compound, case, method, remark, result
surface decomposition of SiCl2F2* to SiCl2F* + F* on the Si termination of TiSi2(111) in the C54 phase, -, harmonic transition-state theory on RPBE//rev-vdW-DF2, DFT didn't follow the whole path, "log10 of the backward rate constant in s⁻¹ (300 °C, per site at unit coverages) 3.2; log10 of the reaction probability per collision from the gas (300 °C) -14.4"
the reaction PF3* → PF2* + F* on Al-terminated RuAl(100), -, harmonic transition-state theory on rev-vdW-DF2, this method missed its lab check on barriers; the saddle has no imaginary mode on a rigid slab, "log10 of the backward rate constant in s⁻¹ (300 °C, per site at unit coverages) 8.4; log10 of the reaction probability per collision from the gas (300 °C) 0.0"
elementary step CH3O* → CH3* + O* at the Si/Ti-terminated (0001) surface of Ti5Si3, -, harmonic transition-state theory on rev-vdW-DF2, this method missed its lab check on barriers; the program warned about an electronic state; an adsorbed atom has sunk below the surface, "log10 of the backward rate constant in s⁻¹ (300 °C, per site at unit coverages) -18.2"
the reaction SiH3* → SiH2* + H* on Ru(0001), -, harmonic transition-state theory on rev-vdW-DF2, this method missed its lab check on barriers, "log10 of the backward rate constant in s⁻¹ (300 °C, per site at unit coverages) 11.9"
the reaction TiCpCl3* → Ti(cyclo[CCHCHCHCH])Cl3* + H* on Si-terminated TiSi(210) (axes b < c < a), -, harmonic transition-state theory on r2SCAN+rVV10//rev-vdW-DF2, "the same calculation in rev-vdW-DF2 missed its lab check on barriers; a bond is so stretched that an adsorbate may be little more than its pieces; the barrier may be too low, as DFT didn't follow the whole path", "log10 of the backward rate constant in s⁻¹ (300 °C, per site at unit coverages) 2.0"
reaction of adsorbed hfac with adsorbed CH3CH2OH to give adsorbed Hhfac and adsorbed CH3CH2O on Ir(111), "Hhfac: hexafluoroacetylacetone (enol), hfac: hexafluoroacetylacetonate", harmonic transition-state theory on RPBE//rev-vdW-DF2, -, "log10 of the backward rate constant in s⁻¹ (300 °C, per site at unit coverages) 13.1"
surface reaction CoH(PF3)2_ads → CoH(PF3)_ads + PF3_ads over Co(0001), -, harmonic transition-state theory on RPBE//rev-vdW-DF2, a ligand is bound by another atom than usual; an earlier saddle may be higher; the saddle is mainly another motion than the bond's breaking, "log10 of the backward rate constant in s⁻¹ (300 °C, per site at unit coverages) 7.2"
the reaction Mo(NH2)Br* + H* → Mo(NH2)* + HBr* on Mo/N-terminated β-Mo2N(001), -, harmonic transition-state theory on RPBE//rev-vdW-DF2, "the saddle is only one stage's, and another may be higher; DFT didn't follow the whole path", "log10 of the backward rate constant in s⁻¹ (300 °C, per site at unit coverages) 13.1"